We ran B3LYP-D4/C-PCM with no outer waters on the aqueous species Cu(C$_6$H$_5$O$_2$)(H$_2$O)$_3$⁺ (square pyramidal, doublet, ligand bound by 1 phenolic O and 1 phenolic OH, protonated at coordinated phenolic O; ligand, in any protonation state: catecholate) and found that its bond length from Cu to the ligand's phenolic O is 1.903 Å, its bond length from Cu to the ligand's phenolic OH is 2.051 Å, its shortest Cu–OH2 bond length is 2.013 Å and its longest Cu–water bond distance is 2.252 Å.

When the aqueous species Cu(C$_6$H$_4$O$_2$)$_2$²⁻ (square planar, doublet, ligand bound by 4 phenolic O; ligand, in any protonation state: catecholate) is calculated with B3LYP-D4/C-PCM with no outer waters, the bond length from Cu to the ligand's phenolic O is 1.954 Å.